Computed values

| compound | system | functional | remark | result |
|---|---|---|---|---|
| elementary step *MoO2Br2 → *MoOBr2 + *O on tetragonal-phase MoSi2(110) with mixed Mo/Si termination | - | rev-vdW-DF2 | this method missed its lab check; it probably has a faster way to split; no saddle, as the path falls straight to the products | energy of the proposed path's top above the adsorbed reactant 0.22 eV; energy of the proposed path's top relative to the gas-phase reactant -3.75 eV |
| calcium-doped wurtzite ZnO (41.7% of cation sites) | 0 GPa, one Zn28Ca20O48 quasirandom supercell, spatially uniform +P to −P switching through P6_3/mmc | r²SCAN+rVV10 | not checked against measurements | switching barrier 26.8 meV per formula unit; energy of the reversed state relative to the start, with the dopants left in place -7.0 meV per formula unit; spontaneous polarization (half the charge switched along c) 53.1 μC/cm² |
| a-Si3N4 with F and NH (rearranged) plus 0.9 adsorbed HF per nm² | surface area of 1.16 nm² per cell | r²SCAN+rVV10 | a rebuilt layer, which a real surface needn't reach; one patch of a glass that a learned potential made | mean Bader charge (added F bonded to 1 Si) -0.90 e; mean F-Si bond length (added F bonded to 1 Si) 1.572 Å |
| amorphous 2:3:1 indium-gallium-zinc oxide | O atom (bonded to 3 In and 1 Ga; to 2 In and 1 Ga without the defect; 3.88 Å from the defect) at an O vacancy (charge +2; the missing O was bonded to 2 In, 1 Ga and 1 Zn; nearest metals In at 2.1 Å, Ga at 2.2 Å, In at 2.3 Å, Zn at 2.6 Å and In at 3.2 Å) | HSE06 on r²SCAN geometries | such values missed their lab check; a learned potential made the glass; the sign means little, as η is near 1 | quadrupole coupling C_Q of ¹⁷O -4.21 MHz |
| otherwise H-covered diamond(001)-2×1 | reaction F* + H* → HF(g) (recombinative desorption) at the two atoms of one dimer (C-F and C-H), 1.01 nm² cell | r²SCAN+rVV10 | - | zero-point correction to the activation barrier -0.22 eV; zero-point correction to the reaction energy (to the separated products) -0.16 eV |
| Zn at the Σ9 (114)[1-10] symmetric tilt grain boundary in bcc W | substituting for W, 2.35 solute atoms per nm² | r2SCAN | - | shortest Zn-W distance 2.58 Å; Bader charge of the Zn solute -0.39 e; expansion normal to the boundary, relative to the clean one -0.15 Å |
| isolated Ru adatom on Ta(110) with 25% Mn in the top layer | - | PBEsol | the clean slab's structure differs between functionals; the added element's arrangement is assumed | distance to the nearest Ta atom (at the easiest hop's saddle) 2.34 Å; height above the clean surface's outermost atom (at the easiest hop's saddle) 1.78 Å; Bader charge (at the easiest hop's saddle) -0.76 e; magnitude of its Hirshfeld spin moment (at the easiest hop's saddle) 0.07 μB |
| pristine NiSi(010) in the Pnma setting with b as the smallest lattice parameter | surface Si atom (bonded to 4 Ni and Si, and to N of the adsorbate; 0.2 Å above the adsorbate-free surface's top heavy atom) beside intact adsorbed Ta(NMe2)5, areal coverage of 0.44 per square nanometer | r²SCAN on r²SCAN+rVV10 geometries | the thin slab distorts; the surface is metastable, as it has a lower form; at best metastable, as a reacted form is lower | Bader charge of Si (ground state) 0.72 e; Bader charge of Si (with the core hole, counting its charge) 0.03 e |